Computed values

| Compound | Symmetry | System | Functional | Remark | Result |
|---|---|---|---|---|---|
| Mg3Ru2PtSn3 | P-62m | (10-10)-oriented surface, 12.9 Å thick film | PBEsol | doubtful | density of states within about 0.2 eV of the Fermi energy 0.554 states/eV per atom |
| SnGe3 | R-3 | (11-20) surface, 15.5 Å film | HSE06 | - | density of states within about 0.2 eV of the Fermi energy 0.254 states/eV per atom |
| TaW4Mo4 | I4/mmm | (100)-oriented surface, 4.7 Å thick film | r2SCAN+SOC | - | density of states within about 0.2 eV of the Fermi energy 1.699 states/eV per atom |
| YPt3As | I4mm | (100) surface, 8.0 Å film | r2SCAN+SOC | - | density of states within about 0.2 eV of the Fermi energy 0.621 states/eV per atom |
| FeCo4Ni4 | I4/mmm | (001)-oriented surface, 5.2 Å thick film | LDA | - | density of states within about 0.2 eV of the Fermi energy 1.554 states/eV per atom; DOS spin polarization near E_F -73.59 %; maximum atom-resolved spin moment 3.060 μ_B |
| Nb2Co3Sn | P63/mmc | (10-10) surface, 8.6 Å film | HSE06 | - | density of states within about 0.2 eV of the Fermi energy 0.589 states/eV per atom |
| Y2SiSe | R-3m | (11-20)-oriented surface, 12.1 Å thick film | optB86b-vdW | - | density of states within about 0.2 eV of the Fermi energy 0.391 states/eV per atom |
| Pd8AuIn2 | Immm | (001)-oriented surface, 12.0 Å thick film | MGGAC | - | density of states within about 0.2 eV of the Fermi energy 0.653 states/eV per atom |
| HfAu2Zn | - | (110) film, about 9 Å thick | HSE06 | - | density of states within about 0.2 eV of the Fermi energy 0.410 states/eV per atom |
| SrAuBi | P-6m2 | (11-20)-oriented surface, 14.3 Å thick film | PBEsol | - | density of states within about 0.2 eV of the Fermi energy 0.349 states/eV per atom |
| Sc2PdAu | P4/mmm | (110)-oriented surface, 7.0 Å thick film | PBEsol | - | density of states within about 0.2 eV of the Fermi energy 0.819 states/eV per atom |
| Sc3Hf2NbN6 | C2/m | (010) surface, 4.7 Å film | PBEsol | - | density of states within about 0.2 eV of the Fermi energy 0.521 states/eV per atom |
| Sc2BiO2 | I4/mmm | (101)-oriented surface, 7.0 Å thick film | WC | doubtful | density of states within about 0.2 eV of the Fermi energy 0.200 states/eV per atom |
| Ni4Cu3 | I4/mmm | - | HSE12s | - | density of states within about 0.2 eV of the Fermi energy 0.289 states/eV per atom; DOS spin polarization near E_F -25.88 %; maximum atom-resolved spin moment 0.983 μ_B |
| Ta8Pt | I4/mmm | (100)-oriented surface, 19.2 Å thick film | r2SCAN | - | density of states within about 0.2 eV of the Fermi energy 0.821 states/eV per atom |
| Ti2ZnAl3 | Cmmm | (100)-oriented surface, 5.8 Å thick film | HSE06 | - | density of states within about 0.2 eV of the Fermi energy 0.394 states/eV per atom |
| BaFe2Si2 | I4/mmm | (101) surface, 11.4 Å film | LDA | - | density of states within about 0.2 eV of the Fermi energy 0.965 states/eV per atom; DOS spin polarization near E_F -37.78 %; maximum atom-resolved spin moment 1.676 μ_B |
| L10 VRh | - | (101)-oriented surface, 4.3 Å thick film | MS-B86bl | doubtful: the cells may differ in a second way, such as a distortion that only some of them made, so their differences needn't come from the stated change | density of states within about 0.2 eV of the Fermi energy 1.688 states/eV per atom |
| Sr3MgIn | Cmcm | (010)-oriented surface, 11.0 Å thick film | r2SCAN+SOC | - | density of states within about 0.2 eV of the Fermi energy 0.697 states/eV per atom |
| Ti3Co2Au3 | P-62m | (10-10) surface, 5.9 Å film | HSE06 | - | density of states within about 0.2 eV of the Fermi energy 0.553 states/eV per atom |
| Mg4Zr5 | I4/mmm | (100)-oriented surface, 4.7 Å thick film | HSE06 | - | density of states within about 0.2 eV of the Fermi energy 0.689 states/eV per atom |
| Fe3CoNi6 | P2_1/m | (010)-oriented surface, 8.0 Å thick film | r2SCAN+rVV10 | - | density of states within about 0.2 eV of the Fermi energy 0.658 states/eV per atom; DOS spin polarization near E_F -60.87 %; maximum atom-resolved spin moment 3.210 μ_B |
| NiAsS | Pca21 | (010) surface, 11.2 Å film | BEEF-vdW | - | density of states within about 0.2 eV of the Fermi energy 0.609 states/eV per atom |
| Nb3C2 | R-3c | - | v2-sregTM | - | density of states within about 0.2 eV of the Fermi energy 0.530 states/eV per atom |
| RhCo | P2/m | (001)-oriented surface, 12.6 Å thick film | r2SCAN | - | density of states within about 0.2 eV of the Fermi energy 1.022 states/eV per atom; DOS spin polarization near E_F -45.52 %; maximum atom-resolved spin moment 2.135 μ_B |
| CaPtZn2 | R3m | (11-20)-oriented surface, 6.5 Å thick film | PBEsol | - | density of states within about 0.2 eV of the Fermi energy 0.427 states/eV per atom |
| Nb2Sn | I4/mmm | (001)-oriented surface, 13.6 Å thick film | HSE06 | - | density of states within about 0.2 eV of the Fermi energy 0.698 states/eV per atom |
| Zr2PtSi2 | Immm | (100) surface, 7.6 Å film | LDA | - | density of states within about 0.2 eV of the Fermi energy 0.777 states/eV per atom |
| BaNi2Ga2 | I4/mmm | (100)-oriented surface, 6.2 Å thick film | HSE06 | - | density of states within about 0.2 eV of the Fermi energy 0.555 states/eV per atom |
| VGaO3 | Cmcm | (010)-oriented surface, 12.1 Å thick film | BEEF-vdW | not the ground state | density of states within about 0.2 eV of the Fermi energy 0.456 states/eV per atom; DOS spin polarization near E_F 100 %; maximum atom-resolved spin moment 1.898 μ_B |
| Ti3Cu4Ge2 | P-62m | - | r2SCAN | - | density of states within about 0.2 eV of the Fermi energy 0.450 states/eV per atom |
| WIr8 | I4/mmm | (001) surface, 7.7 Å film | r2SCAN | - | density of states within about 0.2 eV of the Fermi energy 1.222 states/eV per atom |